DFT results

formula  symmetry  system  method  remark  result
Nb₃O₂₄Sc₁₁  P1, #1  Mg at the Sc position, 1a position (0.3, 0.64, 0.83), optimal growth conditions for forming this defect  r2SCAN with HSE06 band edges  -  formation energy for EF in the middle of the band gap 0.28 eV
Br₆PtPu  C2/m, #12  -  r2SCAN+rVV10 shifted to the HSE06 gap  -  absorption coefficient at 589 nm from direct transitions 12 per μm
SrLaZn  I4mm  -  r2SCAN  -  shortest La–Zn bond length 3.16 Å; shortest Sr–Zn bond length 3.38 Å
foordite (Nb₂O₆Sn)  -  Sn on the Nb site, defect formation energy minimized over growth conditions  r2SCAN with HSE06 band edges  further charges may be stable  charge-state 0 formation energy (EF at the VB maximum) 1.53 eV; charge-state -1 formation energy (EF at the VB maximum) 1.94 eV
GdNbO₄  C2/c, #15  -  r2SCAN+SOC  -  m_orb(Gd) for M ∥ b 0.015 Bohr magnetons; local orbital moment on Gd with [0.49 0 1] as the spin quantisation axis 0.014 Bohr magnetons
O₂Os  P4₂/mnm, #136  -  r2SCAN  -  EFG Vzz (Os) -26.1 ×10²¹ V/m²; asymmetry parameter of the electric field gradient at Os 0.14; Os NQCC (absolute value) 543 MHz; highest Os NQR frequency 272 MHz
AuCa₂CuN  P2₁/m, #11  197Au Mössbauer spectrum  r2SCAN  -  nuclear quadrupole splitting of Au -3.47 mm/s; EFG Vzz (Au) -31.7 ×10²¹ V/m²; asymmetry parameter of the electric field gradient at Au 0.45
BiNa₃Te₆Tm₂  C2/m, #12  -  r2SCAN+rVV10  4f levels left out  calculated electronic band gap Eg with SOC included 1.48 eV; calculated spin-orbit-corrected direct band-gap energy 1.50 eV
BiTeBr on BiI3  -  -  r2SCAN+rVV10 with HSE06 band edges  this method failed a lab check: barrier for holes  valence band lineup (BiI₃ measured from BiTeBr) 0.126 eV
Au₃Pd₃Sc₂  R32, #155  197Au Mössbauer spectrum  r2SCAN  -  nuclear quadrupole splitting of Au -2.31 mm/s; EFG Vzz (Au) -19.5 ×10²¹ V/m²; asymmetry parameter of the electric field gradient at Au 0.86
CuGaSTe  I2₁2₁2₁, #24  -  r2SCAN  -  root-mean-square displacement of copper atoms along a at 298 K 0.134 Å; rms vibrational amplitude of Cu in the b direction at 298 K 0.123 Å; root mean square atomic displacement (Cu, ∥ c, 298 K) 0.124 Å; root-mean-square displacement of gallium atoms along a at 298 K 0.100 Å; rms vibrational amplitude of Ga in the b direction at 298 K 0.102 Å; root mean square atomic displacement (Ga, ∥ c, 298 K) 0.097 Å
O₂Pd  Pnnm, #58  -  HSE06+SOC  -  electrical conductivity per relaxation time σ/τ of the undoped material at 600 K 1.5e-05 ×10¹⁸ per Ω m s; electrical conductivity per relaxation time σ/τ of the undoped material at 900 K 0.0034 ×10¹⁸ per Ω m s